{"formula": "bare InP (110) substrate", "case": "C atom (bonded to O and 2 C) of intact adsorbed hexafluoroacetylacetone (enol), areal coverage of 0.68 per square nanometer", "xc": "r2SCAN+rVV10", "bond length C-O [Å]": 1.31, "shortest bond length C-C [Å]": 1.35, "longest bond length C-C [Å]": 1.52, "height above the adsorbate-free surface's top heavy atom [Å]": 1.8}
{"formula": "bare Cu(111)", "case": "C atom (in C5O5W; bonded to O and W; one of 3 alike) of the adsorbed product of the step W(CO)6 → W(CO)5* + CO*, coverage 1.14 per nm²", "xc": "r2SCAN+rVV10", "remark": "the product may have lower forms", "bond length C-O [Å]": 1.15, "bond length C-W [Å]": 2.05, "height above the adsorbate-free surface's top heavy atom [Å]": 2.5}
{"formula": "β-Ga2O3", "sg": "C2/m", "case": "C on O's site next to interstitial Ga, charge +3, at a 3-fold site of O, C1 symmetry", "xc": "RPBE at r2SCAN's lattice", "bond length C-O (at the defect) [Å]": 1.541}
{"formula": "monoclinic HfO2", "sg": "P21/c", "case": "C on O's site next to Y on Hf's site, charge +2, at a 3-fold site of O, C1 symmetry", "xc": "r2SCAN meta-GGA", "bond length C-O (the shortest at the defect) [Å]": 1.372, "net spin moment [μB]": 1}
{"formula": "clean (110) face of SnO2 in the rutile structure", "case": "C atom (in C5HF6O2; bonded to O and 2 C; one of 2 alike) of reacted hexafluoroacetylacetone (enol) (split into C5HF6O2 (on Sn) and H (on O)), areal coverage of 0.78 per square nanometer", "xc": "r2SCAN+rVV10", "remark": "other products may be lower", "bond length C-O [Å]": 1.27, "shortest bond length C-C [Å]": 1.38, "longest bond length C-C [Å]": 1.54, "height above the adsorbate-free surface's top heavy atom [Å]": 1.5}
{"formula": "clean Pd(111) surface", "case": "C atom (bonded to O and Mo, and to 2 Pd of the surface) of intact adsorbed Mo(CO)6, areal coverage of 0.95 per square nanometer", "xc": "r2SCAN+rVV10", "remark": "at best metastable, as a reacted form is lower", "bond length C-O [Å]": 1.20, "bond length C-Mo [Å]": 2.38, "shortest bond length C-Pd (to the surface) [Å]": 2.03, "longest bond length C-Pd (to the surface) [Å]": 2.07, "height above the adsorbate-free surface's top heavy atom [Å]": 1.6}